DFT results

With r²SCAN, we obtain for NaBaAs (space group P4/nmm) a density of 4.30 g/cm3, an energy relative to the most stable decomposition products of 22 meV/atom and an E_coh per atom of 3.05 eV/atom.
With r²SCAN, we obtain for Cs2CaTa2O7 (space group Imm2) a density of 6.69 g/cm3 and an E_coh per atom of 6.19 eV/atom.
In the lab, CoPS (pyrite-type derivative, tetragonal) shows a density of 5.08 g/cm³ (298 K, X-ray density). Calculations on CoPS (space group P21/c) (spin-restricted) with r²SCAN yield a density of 5.02 g/cm3 and an E_coh per atom of 4.30 eV/atom.
With PBE, we obtain for LiGd4Zn (space group P4/mmm) a density of 6.95 g/cm3, an energy relative to the most stable decomposition products of 43 meV/atom, an E_coh per atom of 2.98 eV/atom and a density of states at the Fermi energy of 1.12 per eV per atom.
Calculations on Ca3AsCl3 (space group Pm-3m) with r2SCAN+rVV10 yield a density of 2.68 g/cm3, an energy relative to the most stable decomposition products of -26 meV/atom and an E_coh per atom of 4.31 eV/atom.
With r2SCAN+U, we obtain for CsCoCrF6 (space group C2/m) a density of 4.25 g/cm3 and an energy relative to the most stable decomposition products of -24 meV/atom.
With r²SCAN, we obtain for K2PdI3Br3 (space group R3m) a density of 4.21 g/cm3, an energy relative to the most stable decomposition products of 45 meV/atom and an E_coh per atom of 2.48 eV/atom.
Calculations on Ta2Ni7Ga3 (space group P-3m1) with r²SCAN yield a density of 10.93 g/cm3, an energy relative to the most stable decomposition products of 78 meV/atom, an E_coh per atom of 5.05 eV/atom and a density of states at the Fermi energy of 0.48 per eV per atom.
With PBE, we obtain for KLiCrO4 (space group P63) a density of 2.35 g/cm3, an energy relative to the most stable decomposition products of -9 meV/atom and an E_coh per atom of 4.79 eV/atom.
With r2SCAN+rVV10, we obtain for Rb2ZrO3 (space group P-62m) a density of 5.13 g/cm3, an energy relative to the most stable decomposition products of 139 meV/atom and an E_coh per atom of 5.27 eV/atom.
With r²SCAN, we obtain for KNiTl(CN)2 (space group P4/mmm) a density of 4.60 g/cm3, an energy relative to the most stable decomposition products of 22 meV/atom, an E_coh per atom of 4.82 eV/atom and a density of states at the Fermi energy of 0.10 per eV per atom.
Calculations on LaGdMgHfO6 (space group P21) with r²SCAN yield a density of 7.74 g/cm3, an energy relative to the most stable decomposition products of 29 meV/atom and an E_coh per atom of 6.92 eV/atom.
Calculations on NiV2S4 (space group Fd-3m) with r²SCAN yield a density of 4.11 g/cm3, an energy relative to the most stable decomposition products of 35 meV/atom, an E_coh per atom of 4.68 eV/atom and a density of states at the Fermi energy of 0.80 per eV per atom.
With r2SCAN+U+rVV10, we obtain for WTc3N4Cl8 (space group C2) a density of 4.29 g/cm3 and an energy relative to the most stable decomposition products of 130 meV/atom.
With PBE, we obtain for NaSnAs (space group P63mc) a density of 4.25 g/cm3 and an E_coh per atom of 2.74 eV/atom.
Calculations on MnRh2Zn (space group Fm-3m) with r²SCAN yield a density of 10.01 g/cm3, an energy relative to the most stable decomposition products of -25 meV/atom, an E_coh per atom of 4.36 eV/atom and a density of states at the Fermi energy of 0.60 per eV per atom.
Calculations on LiGdSn (space group P-62m) with r²SCAN yield a density of 6.42 g/cm3, an energy relative to the most stable decomposition products of 9 meV/atom, an E_coh per atom of 3.67 eV/atom and a density of states at the Fermi energy of 0.09 per eV per atom.
With r²SCAN, we obtain for KBeSbF6 (space group P21) a density of 2.99 g/cm3 and an E_coh per atom of 4.34 eV/atom.
Calculations on Rb2Co2O5 (space group Cccm) with r2SCAN+U yield a density of 3.38 g/cm3.
Calculations on Tm4Nb2O11 (space group P-1) with PBE yield a density of 7.93 g/cm3.
With PBE, we obtain for CsKSe (space group Pnma) a density of 3.47 g/cm3 and an E_coh per atom of 2.50 eV/atom.
Calculations on Cu3Fe5S9 (space group P1) with r²SCAN yield a density of 3.92 g/cm3 and an E_coh per atom of 4.13 eV/atom.
With r²SCAN, we obtain for KAgPbF6 (space group R3) a density of 4.64 g/cm3, an energy relative to the most stable decomposition products of 36 meV/atom and an E_coh per atom of 3.46 eV/atom.
Calculations on NbMoO4 (space group I41md) with r²SCAN yield a density of 5.92 g/cm3, an energy relative to the most stable decomposition products of 43 meV/atom and an E_coh per atom of 6.34 eV/atom.